{"compound": "OH/H-terminated Ge(100)-(2×1), one of each per dimer, with all OH groups on the same side of the dimer row", "system": "reaction O-H* + Si2Cl6 → O-Si(SiCl3)Cl2* + HCl (first ligand exchange; SiCl3 = trichlorosilyl), periodic surface cell, 1.28 nm²", "method": "ωB97M-V//r²SCAN+rVV10 with a CCSD(T) cluster correction", "remark": "not checked against measurements", "adsorption energy before reaction (negative if bound) [eV]": -0.76, "reaction energy (from the separated reactants to the separated products) [eV]": -0.79, "reaction energy (from the separated reactants to the adsorbed products, before desorption) [eV]": -1.09, "desorption energy of the gaseous product [eV]": 0.30}
{"compound": "α-cristobalite SiO2(101) with 4.9 single silanols per nm²", "system": "reaction O-Zr(MeCp)2(OMe)* + O3 → O-Zr(MeCp)(OMe)(MeCpO3)* (oxidant's insertion; following O-H* + Zr(MeCp)2Me(OMe) → O-Zr(MeCp)2(OMe)* + CH4; the grafted Zr is bonded to one O of the surface), 1.63 nm² cell", "method": "r²SCAN+rVV10", "remark": "not checked against measurements", "adsorption energy before reaction (negative if bound) [eV]": -0.73, "reaction energy (from the separated reactants to the product) [eV]": -1.05, "reaction energy (from the separated reactants to the product, at the best site found) [eV]": -1.13}
{"compound": "H-saturated Si(100)-2×1 (two H per dimer, one on each Si)", "system": "reaction Si-H* + AlMe2Cl → Si-Me* + AlHMeCl (ligand's swap with surface hydrogen), slab area 1.18 nm² per cell", "method": "rev-vdW-DF2//r²SCAN+rVV10", "remark": "not checked against measurements", "adsorption energy before reaction (negative if bound) [eV]": -0.58, "reaction energy (from the separated reactants to the separated products) [eV]": 0.01, "reaction energy (from the separated reactants to the adsorbed products, before desorption) [eV]": -0.45, "desorption energy of the gaseous product [eV]": 0.46}